{"compound": "AlN(0001), with three F for every four top Al atoms", "system": "surface Al atom (bonded to 3 N; 2.1 Å below the adsorbate-free surface's top heavy atom) beside intact adsorbed pyridine, coverage 1.00 per nm²", "method": "r2SCAN ΔSCF on r2SCAN+rVV10 geometries", "remark": "its lab check passed, but had no case like this; the slab has an unscreened polarization field; the slab's own field lowers the top's lines by roughly 0.55 eV against the substrate's; its calibration, in a metal, may not carry over; a bond of the surface opens", "Al 2p3/2 core-level binding energy (CLBE, from the surface's pre-adsorption vacuum level, aligned to one measured peak) [eV]": 80.56}
{"compound": "normal spinel Al2MgO4", "system": "Br at the O position (Br(O))", "method": "r2SCAN with HSE06 band edges", "remark": "the carriers may be the host's own; a charge may not be stable; this method missed its lab check on levels", "ZPL energy for electron capture by the +2 charge state [eV]": 6.64, "structural relaxation energy after a defect of charge +2 captures an electron [eV]": 0.67, "average phonon energy ⟨ħω⟩ for electron trapping at a defect of charge +2 [meV]": 76, "Huang–Rhys factor (lower bound) for electron capture in the +2 charge state": 8.8, "classical barrier for nonradiative electron capture in the +2 charge state [eV]": 13.26, "300 K emission peak width (FWHM) for capture of a CBM electron by the +2 charge state [eV]": 0.56}
{"compound": "Al vacancy near the interface of a Si3N4 layer on the polar faces of Al0.25Ga0.75N", "system": "3.9 Å into the Al0.25Ga0.75N from interface 2, the N face, (000-1), of Al0.25Ga0.75N against Si3N4, at a site bonded to 4 N, Fermi level at the VBM of Al0.25Ga0.75N, against fcc Al", "method": "HISS", "remark": "one site in one model; the defect moves or rebonds away from this site; a hybrid's energy for a metal is a doubtful reference; not checked against measurements", "formation energy of the +3 charge state [eV]": 5.85, "formation energy of the +2 charge state [eV]": 7.29}
{"compound": "Th grain boundary diffusion along the Σ9 (221)[1-10] symmetric tilt boundary in fcc Ir", "method": "PBEsol", "remark": "the same calculation in r2SCAN missed its lab check", "total activation energy for diffusion along [1-10] [eV]": 3.45, "total activation energy for diffusion along [11-4] [eV]": 4.62, "activation energy in the easiest direction minus the bulk value [eV]": 0.07, "activation energy in the easiest direction minus the bulk value, plus the segregation energy [eV]": -3.20}
{"compound": "β-Si3N4(0001) with OH and NH coverages of 6.0 and 6.0 nm⁻²", "system": "band of the antisymmetric Si-N stretch of NH bonded to two Si (mixed with the Si-O stretch of OH bonded to Si; one mode per cell) at the reacting site before the step O-H* + HfCl4 → O-HfCl3* + HCl, slab model with a cell area of 1.5 nm²", "method": "HSE06-D3(BJ)", "average length of the bonds undergoing the stretching vibration [Å]": 1.716}
{"compound": "orthorhombic HfO2", "space_group": "Pca2_1, orthorhombic", "system": "Ti-O pair (Ti(Hf)–O(i)), charge -1, spin 1/2, about C1 symmetry, nucleus: O with 1 Ti at 1.92 Å, 1 O at 2.02 Å and 2 Hf at 2.08 to 2.39 Å, part of the defect, 2.02 Å from the atom with the most spin", "method": "DD-PBE0 on HSE06 geometries", "remark": "this charge is never the stable one; the electron may be partly the host's own", "¹⁷O A_iso [MHz]": -77.1, "electron–nuclear dipolar coupling constant T for ¹⁷O (A∥ = A_iso + 2T) [MHz]": -62.2, "¹⁷O quadrupolar coupling constant CQ [MHz]": -5.55, "Voronoi atomic spin population ρ [electrons]": 0.379}
{"compound": "bixbyite Sc2O3", "system": "Sc vacancy (V(Sc)), Sc site, CN = 6 (O), d_avg = 2.12 Å, M = 0 μB (q = +1), 1 μB (q = 0)", "method": "DD-r2SCAN", "remark": "the spin is unsure; may be a broken-symmetry spin state; such values missed their lab check", "reorganisation energy λ for q = +1, starting at the q = 0 equilibrium geometry [eV]": 1.15, "SHR in charge state +1, from the geometry of charge state 0": 23, "effective phonon energy ħΩ in charge state +1, along the +1/0 configuration coordinate [meV]": 44, "reorganisation energy λ for q = 0, starting at the q = +1 equilibrium geometry [eV]": 1.37, "SHR in charge state 0, from the geometry of charge state +1": 26, "effective phonon energy ħΩ in charge state 0, along the +1/0 configuration coordinate [meV]": 49}
{"compound": "electron-induced fragmentation of GeF(hmds) vapor into GeF + hmds⁺ (rearranged) + 2 e⁻", "system": "hmds: bis(trimethylsilyl)amido", "method": "r2SCAN-D4//ωB97X-D3(BJ)", "remark": "not checked against measurements", "thermodynamic energy threshold E_thr at 0 K [eV]": 9.66}
{"compound": "the gas-phase dissociative ionization e⁻ + ScEt2(NH2) → ScEt(NH2)⁺ (rearranged) + C2H5 + 2 e⁻", "method": "r2SCAN-D4//ωB97X-D3(BJ)", "remark": "not checked against measurements", "thermodynamic energy threshold E_thr at 0 K [eV]": 8.09}
{"compound": "gas-phase ion-pair formation e⁻ + Y(NH2)(OEt)2 → Y(OEt)2⁺ + NH2⁻ + e⁻", "method": "CCSD(T)//ωB97X-D3(BJ)", "remark": "not checked against measurements", "thermodynamic energy threshold E_thr at 0 K [eV]": 8.74}
{"compound": "4H-SiC", "space_group": "P63mc", "system": "Si on C's site next to Ti on Si's site, 4H polytype, charge -1, spin 1/2, on the quasi-cubic site of C and the quasi-cubic site of Si, about Cs symmetry, nucleus: Ti with 4 C at 1.98 to 2.36 Å and 3 Si at 2.35 to 2.64 Å, part of the defect and with the most spin", "method": "DD-PBE0 on HSE06 geometries", "remark": "transition-metal guests' couplings missed their lab check; the orbital term is left out, and may be large", "axial component of the ⁴⁷Ti hyperfine tensor, (A∥ − a_iso)/2 [MHz]": 8.67}
{"compound": "ordered Hf0.5Zr0.5O2", "space_group": "Pc, monoclinic", "system": "C-H pair (C(O)–H(i)), O site, 2 Hf + 2 Zr neighbours at a mean 2.19 Å, net moment 1 μB at charge -2 and 0 μB at charge -3, metastable form at charge -2", "method": "HSE06", "remark": "one charge is never the lowest (negative U); the host also self-traps holes; such values missed their lab check", "full width at half maximum of the emission band at 0 K for hole capture at charge -3 [eV]": 0.49}